[DD-PBE0 on HSE06 geometries] monoclinic zirconium oxide, silicon–oxygen defect pair (Si_Zr–O_i), charge +1, spin 1/2, about C1 symmetry, nucleus: O with 1 O at 1.32 Å and 2 Zr at 2.24 to 2.55 Å, 1.32 Å from the atom with the most spin: isotropic ¹⁷O hyperfine coupling a = -25.5 MHz, axial ¹⁷O hyperfine coupling b (A∥ = a + 2b) = -62.6 MHz, quadrupole coupling eQVzz/h of ¹⁷O = -14.9 MHz, net spin on the atom (in its Voronoi cell) = 0.350 electrons
[r2SCAN on HSE06 geometries] HfZrO4 in Pc, Ta on Hf's site next to a vacancy of O, polar orthorhombic phase, Hf and Zr in alternate (001) planes, charge -2, spin 1/2, on the O site with 1 Hf and 2 Zr at a mean 2.11 Å, about C1 symmetry, nucleus: O with 1 Hf at 2.05 Å, 1 Ta at 2.12 Å and 1 Zr at 2.15 Å, 2.12 Å from the atom with the most spin (remark: in a test radical the isotropic part was over 25% off the all-electron value): isotropic ¹⁷O hyperfine coupling a = -9.25 MHz, axial ¹⁷O hyperfine coupling b (A∥ = a + 2b) = -4.52 MHz
[DD-PBE0 on HSE06 geometries] MgO (magnesia) in Fm-3m, gallium–vacancy defect pair (Ga_Mg–Va_Mg), charge 0, spin 1/2, about Cs symmetry, nucleus: O with 6 Mg at 2.08 to 2.15 Å, 2.95 Å from the atom with the most spin (remark: HSE06, which gave the structure, may spread the hole too far): isotropic ¹⁷O hyperfine coupling a = -1.94 MHz, axial ¹⁷O hyperfine coupling b (A∥ = a + 2b) = -3.54 MHz, quadrupole coupling eQVzz/h of ¹⁷O = -0.58 MHz, net spin on the atom (in its Voronoi cell) = 0.018 electrons
[HSE] hafnon (hafnium orthosilicate), aluminum–silicon defect pair (Al_Si–Si_Hf), charge -2, spin 1/2, about C1 symmetry, nucleus: O with 1 Si at 1.67 Å, 1 Al at 1.75 Å and 1 Hf at 2.22 Å, 1.67 Å from the atom with the most spin: isotropic ¹⁷O hyperfine coupling a = -56.6 MHz, axial ¹⁷O hyperfine coupling b (A∥ = a + 2b) = -8.69 MHz, quadrupole coupling eQVzz/h of ¹⁷O = -3.64 MHz, field-gradient asymmetry η = 0.80, net spin on the atom (in its Voronoi cell) = 0.051 electrons, net s spin on the atom (in its PAW sphere) = 0.006 electrons
[HSE] o-hafnium dioxide in Pca21, silicon–oxygen defect pair (Si_Hf–O_i), charge +1, spin 1/2, about C1 symmetry, nucleus: O with 1 Si at 1.89 Å and 2 Hf at 2.09 to 2.17 Å, 2.39 Å from the atom with the most spin (remark: the electron may be partly the host's own): isotropic ¹⁷O hyperfine coupling a = -4.92 MHz, axial ¹⁷O hyperfine coupling b (A∥ = a + 2b) = -7.86 MHz, quadrupole coupling eQVzz/h of ¹⁷O = -3.43 MHz, field-gradient asymmetry η = 0.69, net spin on the atom (in its Voronoi cell) = 0.043 electrons, net s spin on the atom (in its PAW sphere) = 0.001 electrons
[PBEsol on HSE06 geometries] cubic yttrium(III) oxide in Ia-3, zinc on the yttrium site (Zn_Y), charge +1, spin 1, on the Y site with 6 O at a mean 2.28 Å, about C2 symmetry, nucleus: O with 4 Y at 2.24 to 2.38 Å, 2.8 Å from the atom with the most spin, mean of 2 alike (remark: a lower, rearranged state exists): isotropic ¹⁷O hyperfine coupling a = -5.03 MHz, axial ¹⁷O hyperfine coupling b (A∥ = a + 2b) = -9.50 MHz, net spin on the atom (in its Voronoi cell) = 0.126 electrons
[PBEsol on HSE06 geometries] rutile germanium oxide, gallium–vacancy defect pair (Ga_Ge–Va_O), charge 0, spin 1/2, about Cs symmetry, nucleus: O with 2 Ge at 1.86 to 1.88 Å and 1 Ga at 1.89 Å, 1.86 Å from the atom with the most spin (remark: this charge is never the stable one): isotropic ¹⁷O hyperfine coupling a = -119 MHz, axial ¹⁷O hyperfine coupling b (A∥ = a + 2b) = -10.3 MHz, quadrupole coupling eQVzz/h of ¹⁷O = 8.03 MHz, net spin on the atom (in its Voronoi cell) = 0.077 electrons
[DD-PBE0 on HSE06 geometries] α-Al2O3 in R-3c, Na on Al's site, charge -1, spin 1/2, about C1 symmetry, nucleus: O with 4 Al at 1.87 to 2.00 Å, 2.78 Å from the atom with the most spin: isotropic ¹⁷O hyperfine coupling a = -2.98 MHz, axial ¹⁷O hyperfine coupling b (A∥ = a + 2b) = -3.02 MHz, quadrupole coupling eQVzz/h of ¹⁷O = 1.88 MHz, net spin on the atom (in its Voronoi cell) = 0.015 electrons
[DD-PBE0 on HSE06 geometries] beta-gallia in C2/m, silicon–titanium defect pair (Si_Ga–Ti_Ga), charge +1, spin 1/2, on the Ga site with 4 O at a mean 1.84 Å and the Ga site with 6 O at a mean 2.00 Å, about Cs symmetry, nucleus: O with 1 Si at 1.65 Å and 1 Ti at 2.08 Å, 2.08 Å from the atom with the most spin: isotropic ¹⁷O hyperfine coupling a = 2.24 MHz, axial ¹⁷O hyperfine coupling b (A∥ = a + 2b) = -0.34 MHz, quadrupole coupling eQVzz/h of ¹⁷O = -3.67 MHz, net spin on the atom (in its Voronoi cell) = -0.001 electrons
[PBEsol on HSE06 geometries] quartz (silicon dioxide) in P3221, nitrogen–lithium defect pair (N_O–Li_i), charge -1, spin 1/2, about C1 symmetry, nucleus: O with 2 Si at 1.60 to 1.66 Å, 1.66 Å from the atom with the most spin (remark: this charge is never the stable one): isotropic ¹⁷O hyperfine coupling a = -79.8 MHz, axial ¹⁷O hyperfine coupling b (A∥ = a + 2b) = -2.91 MHz, quadrupole coupling eQVzz/h of ¹⁷O = -5.63 MHz, net spin on the atom (in its Voronoi cell) = 0.035 electrons
[r2SCAN on HSE06 geometries] A-type lanthanum(III) oxide, nitrogen–nitrogen defect pair (N_O–N_O), charge +1, spin 1/2, on the O site with 6 La at a mean 2.73 Å and the O site with 4 La at a mean 2.39 Å, about Cs symmetry, nucleus: O with 4 La at 2.35 to 2.43 Å, 4.96 Å from the atom with the most spin (remark: this charge is never the stable one; in a test radical the isotropic part was over 25% off the all-electron value): isotropic ¹⁷O hyperfine coupling a = -3.03 MHz, axial ¹⁷O hyperfine coupling b (A∥ = a + 2b) = -0.83 MHz
[HSE] rutile SnO2 in P42/mnm, Cr on Sn's site, charge +1, spin 1/2, about D2h symmetry, nucleus: O with 1 Cr at 1.90 Å and 2 Sn at 2.12 to 2.14 Å, 1.9 Å from the atom with the most spin, mean of 4 alike (remark: the ground state is unsure): isotropic ¹⁷O hyperfine coupling a = 7.47 MHz, axial ¹⁷O hyperfine coupling b (A∥ = a + 2b) = 9.36 MHz, quadrupole coupling eQVzz/h of ¹⁷O = 3.74 MHz, field-gradient asymmetry η = 0.62, net spin on the atom (in its Voronoi cell) = -0.057 electrons, net s spin on the atom (in its PAW sphere) = -0.002 electrons
[DD-PBE0 on HSE06 geometries] rutile (titania), silver on the titanium site (Ag_Ti), charge -2, spin 1/2, about C2h symmetry, nucleus: O with 2 Ti at 1.87 to 1.92 Å and 1 Ag at 2.10 Å, 2.1 Å from the atom with the most spin, mean of 2 alike: isotropic ¹⁷O hyperfine coupling a = -49.0 MHz, axial ¹⁷O hyperfine coupling b (A∥ = a + 2b) = -22.1 MHz, quadrupole coupling eQVzz/h of ¹⁷O = -3.78 MHz, net spin on the atom (in its Voronoi cell) = 0.138 electrons
[PBEsol on HSE06 geometries] wurtzite zinc(II) oxide in P63mc, silver–nitrogen defect pair (Ag_Zn–N_O), charge -1, spin 1/2, about C3v symmetry, nucleus: O with 4 Zn at 1.95 to 1.99 Å, 3.29 Å from the atom with the most spin, mean of 6 alike: isotropic ¹⁷O hyperfine coupling a = 1.75 MHz, axial ¹⁷O hyperfine coupling b (A∥ = a + 2b) = -0.22 MHz, quadrupole coupling eQVzz/h of ¹⁷O = -0.35 MHz, net spin on the atom (in its Voronoi cell) = -0.001 electrons